Within r²SCAN+rVV10 with HSE06 band edges, a Mg interstitial (Mg_i) in ordered GeSe0.25S0.75 in P-1, No. 2 (ordered alloy) (remark: a further charge may be stable; a lower state may be missing; the guest may have taken a host atom's site) is found to have a lowest stable net charge of 0.00 e. An O atom (bonded to 4 In; 2.36 Å from the defect) at an O vacancy with one H 2.9 Å away (charge -1; as H on metal; the missing O was bonded to 2 In, 1 Ga and 1 Zn; the metals nearest to the vacant site are In at 1.4 Å, Ga at 1.7 Å, In at 2.5 Å, Zn at 2.5 Å and In at 3.6 Å) in amorphous In-Ga-Zn-O (In:Ga:Zn = 3:1:1) was studied in DFT (r2SCAN) (remark: not checked against measurements; a learned potential made the glass; metals trap two of the electrons, and in HSE06 such forms are almost never as stable as charge +1; without the cell's charged background, about 0.2 eV higher per unit of positive charge; with the core hole its sign may differ), where its O 1s BE shift (initial state only) vs. mean O BE of the defect-free film equals -0.11 eV and its O 1s binding energy shift in the initial-state approximation, relative to the same atom without the defect equals -0.19 eV. Within r²SCAN+rVV10, the band of the C-C stretch of CH bonded to two C and Ru (one mode per cell) at the reacting site after the step O-H* + RuCp2 → O-Ru(C5H5)* + CpH on hydroxylated α-Al2O3(0001), with 15.3 bridging OH per nm² (1.4 nm² cell) (remark: the product may have lower forms) is found to have a mean bond distance of the stretching bonds of 1.437 Å, a longitudinal interatomic force constant (Cartesian IFC) of the bond of 27.2 eV/Å² and a contribution of the assigned motion to the band of 79 %. An O atom (bonded to 3 In and 1 Zn; 3.16 Å from the defect) at an O vacancy holding two H (charge 0; as two H on metals; the missing O was bonded to 3 In and 1 Ga; nearest metals Ga at 1.9 Å, In at 2.3 Å, In at 2.4 Å, In at 2.8 Å and Zn at 3.3 Å) in a-InGaZnO4 (low density, 5.53 g/cc) was studied in DFT (r2SCAN) (remark: not checked against measurements; a learned potential made the glass; includes a lasting rearrangement of the glass; with the core hole its sign may differ), where its O 1s BE shift (initial state only) vs. mean O BE of the defect-free film equals -0.41 eV and its O 1s binding energy shift in the initial-state approximation, relative to the same atom without the defect equals -0.07 eV. Within r²SCAN on HSE06 geometries, C on O's site next to Zr on Hf's site in HfO2 in Pca21 (charge +1, spin 1/2, on the O site with 4 Hf at a mean 2.18 Å, about C1 symmetry, nucleus: O with 2 Hf at 2.03 to 2.08 Å and 1 Zr at 2.24 Å, 2.56 Å from the atom with the most spin) (remark: the electron may be partly the host's own) is found to have a ¹⁷O quadrupole coupling constant of 1.74 MHz and a net unpaired spin inside the atomic Voronoi polyhedron of 0.043 electrons. rs-AlN with 4.17 cation% B and 4.17 cation% Gd (fully relaxed Al44B2Gd2N48 supercell, one special quasi-random structure) was studied in r²SCAN+rVV10, where its effective coordination number (ECN) of Al equals 5.7, its average bond length of Al equals 2.025 Å, its effective coordination number (ECN) of Gd equals 6.0, its average bond length of Gd equals 2.246 Å, its effective coordination number (ECN) of B equals 3.0 and its average bond length of B equals 1.490 Å. Within PBEsol on HSE06 geometries, Co on Hf's site in HfZrO4 in Pc (polar orthorhombic phase, Hf and Zr in alternate (001) planes, charge 0, spin 5/2, about C1 symmetry, nucleus: O with 1 Co at 2.05 Å, 2 Zr at 2.13 to 2.25 Å and 1 Hf at 2.26 Å, 2.05 Å from the atom with the most spin) (remark: a lower, rearranged state exists) is found to have an a_iso(¹⁷O) of -10.2 MHz, an A_dip(¹⁷O) (A∥ = A_iso + 2A_dip) of -4.55 MHz, a ¹⁷O quadrupole coupling constant of -2.18 MHz and a net unpaired spin inside the atomic Voronoi polyhedron of 0.195 electrons. Within LAK ΔSCF on r²SCAN geometries, an In atom (with a share of the trapped electrons; neighbours O at 2.17, 2.17, 2.22 and 2.32 Å; nearest metal Zn at 2.74 Å; 2.77 Å from the defect) at interstitial H (charge -1; as a hydroxyl; nearest metals Zn at 2.4 Å, Zn at 2.5 Å, Zn at 2.7 Å, Zn at 2.8 Å and In at 2.8 Å) in amorphous In-Zn oxide (In:Zn = 1:5) (remark: not checked against measurements; a learned potential made the glass; it may ionize in a larger cell; metals trap two of the electrons, and in HSE06 such forms are almost never as stable as charge +1; includes a lasting rearrangement of the glass; without the cell's charged background, about 0.2 eV higher per unit of positive charge) is found to have a core-electron binding energy shift ΔCEBE of In 3d from the In mean in the defect-free film of -0.68 eV. Within r²SCAN+rVV10//rev-vdW-DF2, the dissociation step Mo(NH2)Cl5(ad) → MoCl5(ad) + NH2(ad) on β-Mo2N(001) with mixed Mo/N termination (remark: this method puts whole depositions too far uphill; may include the slab's own magnetism) is found to have a reaction energy for separately adsorbed reactants and products of -2.32 eV. Within PBEsol on rescaled r²SCAN geometries, an I interstitial (I_i) in tantalum mononitride in P-6m2, No. 187 (I pushes one N aside and takes its lattice position, HI/H2 atmosphere at 1 bar of each gas, barring compound formation) (remark: not checked against measurements; the small cell strains the interstitial, raising its energy) is found to have a log₁₀ ceq (dissolved I atoms per host atom, T = 100 °C) of -214.9, a log₁₀ ceq (dissolved I atoms per host atom, T = 400 °C) of -121.7 and a log₁₀ ceq (dissolved I atoms per host atom, T = 800 °C) of -78.4. The ligand transfer F* + Si(CH3)3(OCH3) → OCH3* + SiF(CH3)3, which hands OCH3 to a top Si atom (originally bonded to 3 O and 1 F) on SiO2(101) (α-cristobalite) with 4.9 F nm⁻² (cell area 1.63 nm²) was studied in ωB97M-V//r²SCAN+rVV10 (remark: not checked against measurements), where its adsorption energy before reaction (negative if bound) equals -0.48 eV, its reaction energy from the separated reactants to the separated products equals -0.29 eV, its reaction energy with products still adsorbed, relative to the separated reactants equals -0.63 eV and its reaction energy of the product desorption step equals 0.34 eV. Within RPBE on r²SCAN geometries, Mn migration by the vacancy mechanism in MoC in P-6m2 (on Mo's site, paired with a vacancy of Mo) (remark: the same calculation in r2SCAN missed its lab check) is found to have an activation energy of diffusion at a fixed vacancy concentration of 2.86 eV. Within RPBE//r²SCAN+rVV10, the reaction Br(g) → Br(surface) on Br/Si(111), coverage 5.2 Br nm⁻², adsorbed on the clean 2×2 adatom/rest-atom reconstruction (cell area 1.53 nm²) (remark: r2SCAN+rVV10 missed its lab check on metals; a rebuilt layer, which a real surface needn't reach) is found to have a mean reaction energy between zero coverage and this coverage of -2.99 eV. atomic I adsorbed on Si-terminated CoSi2(111) precovered with 6.3 CH2CHCH2 per nm² (1.12 nm² cell) was studied in rev-vdW-DF2 (remark: the surface itself rearranges; the layer rearranges into a higher form than its reference, and a lower one may exist; the search may have missed a lower arrangement of the layer), where its minimum adsorbate–surface I–Si distance equals 2.56 Å. Within LAK on r²SCAN geometries, an In atom (bonded to 6 O; 3.94 Å from the defect) at interstitial H (charge -1; as a hydroxyl; nearest metals Ga at 2.3 Å, Ga at 2.5 Å, In at 2.6 Å, In at 3.1 Å and In at 3.2 Å) in amorphous In-Ga-Zn-O (In:Ga:Zn = 3:2:1) (remark: such values missed their lab check, which had only other elements; a learned potential made the glass; metals trap two of the electrons, and in HSE06 such forms are almost never as stable as charge +1; includes a lasting rearrangement of the glass) is found to have a C_Q(¹¹⁵In) of -184 MHz. a parallel bilayer of CdI2-type ZnCl2 with its upper layer shifted 5/12 of the cell's long diagonal from AbC CaB stacking (site labels read bottom to top with capitals for anions, AbC AbC stacking at 1/3) was studied in r²SCAN+rVV10 (remark: not checked against measurements), where its ΔE relative to AbC AbC stacking equals 5.46 meV per unit cell and its vertical distance between the nearest atomic planes of adjacent layers equals 3.154 Å.